DFT results

HSE06 ΔSCF on r2SCAN+rVV10 geometries gives a C atom (in CH5InN; bonded to 3 H and In) of the adsorbed product of the step O-InMe2* + NH3 → O-InMe(NH2)* + CH4 (earlier: InMe3 binds at O-H and loses Me as CH4) on hydroxylated α-cristobalite SiO2(101) (single silanols, 4.9 OH/nm²) (adsorbate coverage of 0.61 per nm²) (remark: not checked against measurements; the product may have lower forms) a ΔE_B(C 1s) relative to gas-phase TMIn (C bound to 3 H and In) of 0.76 eV.
r2SCAN ΔSCF on r2SCAN+rVV10 geometries predicts that a C atom (bonded to 3 H and Si; one of 3 alike) of intact adsorbed SiMe4 on clean β-Si3N4(0001) surface (adsorbate coverage of 0.67 per nm²) (remark: not checked against measurements; the surface is metastable, as it has a lower form; at best metastable, as a reacted form is lower) has a core-level C 1s binding-energy shift (relative to C bonded to 3 H and Si in gaseous SiMe4) of 0.45 eV, an initial-state part of the C 1s shift (relative to C bonded to 3 H and Si in gaseous SiMe4) of 1.38 eV and a final-state (screening) part of the C 1s shift (relative to C bonded to 3 H and Si in gaseous SiMe4) of -0.93 eV.